formula  space group  system  functional  remark  result
orthorhombic Zn2CdS2Te  Imm2  -  DFT-HSE06  -  calculated widest gap near the Fermi level 1.541 eV; calculated gap between filled and empty levels 1.541 eV
tetragonal Zn3Ti2Hf  P4/mmm  neutral zinc vacancy (V_Zn) (next to 8 Ti and 6 Zn), 24-atom cell, chemical potentials of the pure elements  PET-OMat-S (machine-learned potential)  -  formation energy 1.7 eV
tetragonal SnCuAg2Se4  I-42m  -  BEEF-vdW  -  density of states within about 0.2 eV of the Fermi level 0.566 states/eV per atom
(010) orthorhombic ordered Hf0.5Zr1.5N surface  Amm2  film 7.6 angstroms in thickness  r²SCAN+SOC  -  calculated band gap 0.0 eV
monoclinic SnPbCdZnK4  Cm  -  PBEsol+D3  doubtful: the gap is so narrow that the bands may be crossed or inverted  calculated band gap 0.1 eV
triclinic GeSi12C3  P1  neutral silicon vacancy (V_Si) (site 6 of 12), 32 atoms/cell  DFT-r2SCAN  doubtful: the result may have an error that comes from the set-up or the analysis  mean outward shift of the defect site's first shell of neighbours 0.500 Å
eta-Mn3N2  I4/mmm  (110) surface, 5.9 Å film  PBEsol+DMFT  not the ground state  largest lasting moment of a d shell in the paramagnet 4.463 μB; largest instantaneous moment of a d shell 4.526 μB
monoclinic SnPb4S5  C2/m  neutral sulfur self-interstitial (S_i), 30-atom cell, chemical potentials of the pure elements  LAK  doubtful: it includes the strain energy of another functional's geometry  formation energy 1.7 eV
(100) orthorhombic FeLaSi2 surface  Cmcm  film 10.3 angstroms in thickness  DFT-r2SCAN  -  surface energy 1.3 J/m²
tetragonal Al2AuZr  P4/mmm  substitutional mercury on the aluminum site (Hg_Al), 1 of 16 replaced  DFT-PBEsol  -  density of states within about 0.4 eV of the Fermi level 0.412 states/eV per atom
(001) perovskite RuYO3 surface  -  film 10.2 angstroms in thickness  DFT-HSE06  doubtful: a missing or small moment may come from starting with too little spin, or none  ionization energy 4.5 eV
rhombohedral Sr2NH  R-3m  -  DFT-HSE06  -  calculated band gap 2.8 eV
trigonal Ni6ZrGe6  P-31m  -  DFT-r2SCAN  -  density of states within about 0.4 eV of the Fermi level 0.595 states/eV per atom
Sc2InGa2N5  C2/m  (100) surface, 10.4 Å film  DFT-PBEsol  -  surface energy 1.6 J/m²
monoclinic Ga5InN2As4  Pm  substitutional antimony on the arsenic site (Sb_As) (site 3 of 4), 1 of 8 replaced  PBE0  doubtful  calculated widest gap near the Fermi level 0.283 eV; calculated gap between filled and empty levels 0.283 eV
W2Co3Pt4  C2/m  (110) surface, 10.3 Å film  DFT-HSE06  -  calculated band gap 0.0 eV